First-principles data

Crystal	System	Functional	Remark	Result
Zn_6 cluster on β-Si3N4(10-10) with 4.5 NH2 and 4.5 NH groups per nm²	lowest form found, unreacted with the surface	rev-vdW-DF2	the same calculation in r2SCAN+rVV10 missed its lab check; a lower structure may have been missed; a cluster came too near its periodic image; the flat form may be barely stable, or a saddle	binding energy per atom against isolated adatoms (positive if bound) 0.19 eV; energy to detach one atom as an isolated adatom 0.24 eV; energy per atom relative to the bulk metal 0.72 eV; binding energy per atom against free atoms (positive if bound) 0.39 eV; energy to split into adsorbed clusters of 4 and 2 atoms 0.36 eV; energy to split into adsorbed clusters of 3 and 3 atoms 0.89 eV
a 6-atom Sb cluster on bare cubic TaN(100), distorted	lowest form found, unreacted with the surface	r2SCAN+rVV10	this method missed its lab check; the slab's magnetism may be an artefact; a soft, vacancy-free slab, unlike the real crystal	binding energy per atom against isolated adatoms (positive if bound) 0.39 eV
monolayer MoS2 with an adsorbed Re_6 cluster	lowest form found, unreacted with the surface	rev-vdW-DF2	the same calculation in r2SCAN+rVV10 missed its lab check; the intact adatom is only metastable	binding energy per atom against isolated adatoms (positive if bound) 3.23 eV; energy to detach one atom as an isolated adatom 4.23 eV
Bi_2 cluster on uncovered β-Mo2N(001)	lowest form found, unreacted with the surface	RPBE	the same calculation in r2SCAN+rVV10 missed its lab check; a much lower form may have been missed	binding energy per atom against isolated adatoms (positive if bound) -0.61 eV; energy to detach one atom as an isolated adatom -1.23 eV; binding energy per atom against free atoms (positive if bound) 2.78 eV
a 2-atom Pt cluster on bare wurtzite ZnO(10-10)	lowest form found, unreacted with the surface	PBEsol	the same calculation in r2SCAN+rVV10 missed its lab check; the intact adatom is only metastable	binding energy per atom against isolated adatoms (positive if bound) 0.61 eV; energy to detach one atom as an isolated adatom 1.22 eV
a 5-atom Zn cluster on α-cristobalite SiO2(101) with 4.9 F per nm²	lowest form found, unreacted with the surface	rev-vdW-DF2	the same calculation in r2SCAN+rVV10 missed its lab check; a larger cell may hold a lower, longer shape	binding energy per atom against isolated adatoms (positive if bound) 0.12 eV; energy to detach one atom as an isolated adatom 0.13 eV; energy per atom relative to the bulk metal 0.87 eV; binding energy per atom against free atoms (positive if bound) 0.24 eV; energy to split into adsorbed clusters of 3 and 2 atoms 0.53 eV
4-atom Fe cluster on TiN(111) capped by 1 ML NH occupying the N sites of the following layer	lowest form found, unreacted with the surface	RPBE	the same calculation in r2SCAN+rVV10 missed its lab check; rests on an intact structure that is metastable against reacting with the surface; a cluster reacted with the surface in this method; its magnetic state differs between methods; an idealized termination	binding energy per atom against isolated adatoms (positive if bound) 0.26 eV; energy per atom relative to the bulk metal 1.70 eV; binding energy per atom against free atoms (positive if bound) 2.57 eV
2-atom Re cluster on the bare GaN(10-10) surface	lowest form found, unreacted with the surface	r2SCAN+rVV10	this method missed its lab check; rests on an intact structure that is metastable against reacting with the surface	binding energy per atom against isolated adatoms (positive if bound) 1.23 eV; energy to detach one atom as an isolated adatom 2.47 eV; energy per atom relative to the bulk metal 3.47 eV; binding energy per atom against free atoms (positive if bound) 4.49 eV
supported Zn_4 cluster on hydroxylated α-Al2O3(0001) at a bridging-OH density of 15.3 nm⁻²	lowest form found, unreacted with the surface	HSE06+D3(BJ)//r2SCAN+rVV10	the same calculation in r2SCAN+rVV10 missed its lab check	binding energy per atom against isolated adatoms (positive if bound) 0.11 eV; binding energy per atom against free atoms (positive if bound) 0.47 eV; energy to split into adsorbed clusters of 2 and 2 atoms 0.35 eV
2-atom Pt cluster on the bare TiC(100) surface	lowest form found, unreacted with the surface	RPBE	the same calculation in r2SCAN+rVV10 missed its lab check	binding energy per atom against isolated adatoms (positive if bound) 0.22 eV; energy to detach one atom as an isolated adatom 0.43 eV; energy per atom relative to the bulk metal 0.68 eV; binding energy per atom against free atoms (positive if bound) 4.15 eV
In_5 cluster on the bare CoSi2(111) surface, Si-Co-Si trilayer termination	lowest form found, unreacted with the surface	RPBE	the same calculation in r2SCAN+rVV10 missed its lab check; a much lower form may have been missed; a larger cell may hold a lower, longer shape; a cluster changed between flat and heaped in this method; the flat form may be barely stable, or a saddle; the heaped form may be barely stable, or a saddle; the flat form isn't level	binding energy per atom against isolated adatoms (positive if bound) -0.29 eV; energy to detach one atom as an isolated adatom -1.07 eV; binding energy per atom against free atoms (positive if bound) 2.37 eV; energy to split into adsorbed clusters of 3 and 2 atoms -1.14 eV
a 5-atom Nb cluster on Ti(0001)	lowest form found, unreacted with the surface	RPBE	the same calculation in r2SCAN+rVV10 missed its lab check; the slab's magnetism may be an artefact	binding energy per atom against isolated adatoms (positive if bound) 0.80 eV; energy to detach one atom as an isolated adatom 0.86 eV; energy per atom relative to the bulk metal 0.63 eV; binding energy per atom against free atoms (positive if bound) 5.75 eV; energy to split into adsorbed clusters of 3 and 2 atoms 0.84 eV
3-atom Pt cluster on the bare NiAl(110) surface	lowest form found, unreacted with the surface	r2SCAN+rVV10	this method missed its lab check	binding energy per atom against isolated adatoms (positive if bound) 0.16 eV; energy to detach one atom as an isolated adatom 0.33 eV; energy per atom relative to the bulk metal 0.25 eV; binding energy per atom against free atoms (positive if bound) 5.86 eV
a 3-atom Ta cluster on Rh(111)	lowest form found, unreacted with the surface	r2SCAN+rVV10	this method missed its lab check; the slab's magnetism may be an artefact	binding energy per atom against isolated adatoms (positive if bound) -0.28 eV; energy to detach one atom as an isolated adatom -0.43 eV; energy per atom relative to the bulk metal 0.50 eV; binding energy per atom against free atoms (positive if bound) 7.80 eV
a 2-atom Ir cluster on bare monoclinic ZrO2(-111)	lowest form found, unreacted with the surface	PBEsol	the same calculation in r2SCAN+rVV10 missed its lab check; rests on an intact structure that is metastable against reacting with the surface	binding energy per atom against isolated adatoms (positive if bound) 1.08 eV; energy to detach one atom as an isolated adatom 2.16 eV; energy per atom relative to the bulk metal 3.50 eV; binding energy per atom against free atoms (positive if bound) 4.87 eV
a 4-atom Nb cluster on monolayer 1T-HfS2	lowest form found, unreacted with the surface	rev-vdW-DF2	the same calculation in r2SCAN+rVV10 missed its lab check; rests on an intact structure that is metastable against reacting with the surface	binding energy per atom against isolated adatoms (positive if bound) 0.32 eV; energy per atom relative to the bulk metal 1.81 eV; energy to split into adsorbed clusters of 2 and 2 atoms 1.41 eV